formula & symmetry & case & method & net magnetization [μ_B/atom] \\
\hline
MnNi5 & Cmmm & (010) surface, 20.9 Å film & HSE06 hybrid DFT & 1.31 \\
Ni$_2$PdCo & R3m & (11$\bar{2}$0)-oriented surface, 7.7 Å film & DFT (PBEsol) & 0.88 \\